Within r²SCAN+U, triclinic V(PO4)F (P-1, no. 2) is found to have an onset of opposite-spin states below the top of the valence band of 0.85 eV and a spin splitting between the conduction band edges of 0.87 eV.
cubic NaInCr4S8 (F-43m, no. 216) was studied in r²SCAN, where its onset of opposite-spin states below the top of the valence band equals 0.24 eV and its spin splitting between the conduction band edges equals 0.32 eV.
Within r²SCAN+U, rhombohedral SrNi3(CO3)4 (R32, no. 155) is found to have an onset of opposite-spin states below the top of the valence band of 0.21 eV and a spin splitting between the conduction band edges of 0.15 eV.
monoclinic CrRhCl6 (C2, no. 5) was studied in r²SCAN+U+rVV10, where its onset of opposite-spin states below the top of the valence band equals 0.05 eV and its spin splitting between the conduction band edges equals 0.04 eV.
tetragonal Mg30NiCrO32 (P4/mmm, no. 123) was studied in r²SCAN+U, where its onset of opposite-spin states below the top of the valence band equals 3.87 eV and its spin splitting between the conduction band edges equals 0.70 eV.
Ba2AcUO6 (P21/c) was studied in r²SCAN+U, where its onset of opposite-spin states below the top of the valence band equals 1.14 eV and its spin splitting between the conduction band edges equals 0.21 eV.
Within r²SCAN, hexagonal NiAlAm3S7 (P63, no. 173) is found to have an onset of opposite-spin states below the top of the valence band of 0.41 eV and a spin splitting between the conduction band edges of 0.92 eV.
Within r²SCAN, orthorhombic La2PuS5 (Pnma, no. 62) is found to have an onset of opposite-spin states below the top of the valence band of 0.44 eV and a spin splitting between the conduction band edges of 0.93 eV.
Within r²SCAN+U, triclinic YNp2O6 (P-1, no. 2) is found to have an onset of opposite-spin states below the top of the valence band of 1.44 eV and a spin splitting between the conduction band edges of 0.93 eV.
orthorhombic Ba2CrO4 (Pnma, no. 62) was studied in r²SCAN+U, where its onset of opposite-spin states below the top of the valence band equals 0.06 eV and its spin splitting between the conduction band edges equals 0.19 eV.
monoclinic CsNiAsF6 (C2, no. 5) was studied in r²SCAN+U, where its onset of opposite-spin states below the top of the valence band equals 0.14 eV and its spin splitting between the conduction band edges equals 0.84 eV.
MnNbVO6 (Pca21) was studied in r²SCAN+U, where its onset of opposite-spin states below the top of the valence band equals 1.34 eV and its spin splitting between the conduction band edges equals 0.34 eV.
Within r²SCAN+U, triclinic Li5Ti2V5O12 (P1, no. 1) is found to have an onset of opposite-spin states below the top of the valence band of 0.10 eV and a spin splitting between the conduction band edges of 0.34 eV.
TlMnVCl6 (C2) was studied in r²SCAN+U+rVV10, where its onset of opposite-spin states below the top of the valence band equals 0.48 eV and its spin splitting between the conduction band edges equals 1.26 eV.
NiMn(PO4)2 (R3) was studied in r²SCAN+U, where its onset of opposite-spin states below the top of the valence band equals 0.05 eV and its spin splitting between the conduction band edges equals 0.09 eV.
Ba2CePaS6 (P21/c) was studied in r²SCAN+rVV10, where its onset of opposite-spin states below the top of the valence band equals 1.92 eV and its spin splitting between the conduction band edges equals 0.01 eV.
monoclinic ZnV3O8 (Cm, no. 8) was studied in r²SCAN+U, where its onset of opposite-spin states below the top of the valence band equals 0.62 eV and its spin splitting between the conduction band edges equals 0.19 eV.
cubic Cs2KMoF6 (Fm-3m, no. 225) was studied in r²SCAN+U, where its onset of opposite-spin states below the top of the valence band equals 3.20 eV and its spin splitting between the conduction band edges equals 0.19 eV.
Within r²SCAN+U, monoclinic BaMn2FeSi2O9 (C2, no. 5) is found to have an onset of opposite-spin states below the top of the valence band of 0.88 eV and a spin splitting between the conduction band edges of 2.29 eV.
Within r²SCAN+U, monoclinic Tl3CeBr6 (P21/c, no. 14) is found to have an onset of opposite-spin states below the top of the valence band of 0.95 eV and a spin splitting between the conduction band edges of 0.81 eV.
C32H24Cl2Cu2N4O6 (P-1) was studied in r²SCAN+rVV10, where its onset of opposite-spin states below the top of the valence band equals 0.18 eV and its spin splitting between the conduction band edges equals 0.56 eV.
Within r²SCAN, Sr2AgZnF8 (P-1) is found to have an onset of opposite-spin states below the top of the valence band of 0.58 eV and a spin splitting between the conduction band edges of 3.18 eV.
KEuHgBi (F-43m) was studied in r²SCAN+rVV10, where its onset of opposite-spin states below the top of the valence band equals 0.50 eV and its spin splitting between the conduction band edges equals 0.27 eV.
Within r²SCAN+U, monoclinic Na4Ni3MnO8 (C2/m, no. 12) is found to have an onset of opposite-spin states below the top of the valence band of 0.05 eV and a spin splitting between the conduction band edges of 1.55 eV.